DFT-PBEsol predicts that Pca2₁ Hf₀.₅Zr₀.₅O₂ with 3.12% Y on cation sites and 1.56% H on anion sites (zero external stress, single Zr₁₆Hf₁₅YO₆₃H SQS cell, lowest-lying free (unconstrained) switching path found, 32-f.u. cell) (remark: not checked against measurements; its saddle is one of uniform reversal) has a barrier height for polarization switching of 52.7 meV per formula unit.

PBEsol on HSE06 geometries predicts that the Li–Ge complex (Li_Al–Ge_Al) in w-AlN (charge +1, spin 1, about C1 symmetry, nucleus: Al with 4 N at 1.86 to 1.90 Å, 4.61 Å from the atom with the most spin) (remark: the ground state is unsure) has a quadrupole coupling constant C_Q(²⁷Al) of -3.84 MHz and a Voronoi atomic spin population ρ of 0.001 electrons.